Formula & Space group & System & Functional & Remark & Result \\
\hline
orthorhombic NbTiSi2 & Immm & - & PBE & - & DOS near EF (about ±0.2 eV) 0.484 states/eV per atom; average electron speed at the Fermi level 5.265 10⁵ m/s \\
monoclinic SnCuAgSe3 & Cm & - & LDA & doubtful & DOS near EF (about ±0.2 eV) 0.096 states/eV per atom \\
tetragonal SnCa2PCl3 & P4/mmm & with the lattice vectors of Ca2SnPBr3 & PBEsol & doubtful: the k-mesh, or the interpolation on it, may be too coarse & DOS near EF (about ±0.2 eV) 0.118 states/eV per atom \\
trigonal SnMgCu2S4 & P-3m1 & pressurized to 2 GPa & AM05 & - & DOS near EF (about ±0.2 eV) 0.504 states/eV per atom \\